Mg7Bi5 [C2/m]
functional: r2SCAN+rVV10
CIE L*: 72
CIE a*: -1
CIELAB b*: -7
CIELAB chroma C*: 7